Simulation summary

When C2Hf3Te2Zr (No. 156) is calculated with MACE-MPA-0 (machine-learned potential), the energy of formation is -0.92 eV per atom.
When gadolinium niobate (No. 88) (-1.2% biaxial strain parallel to (001)) is calculated with PBEsol+SOC, the largest spin moment on one atom is 6.741 μB and the largest orbital moment on one atom, in size is 0.014 μB.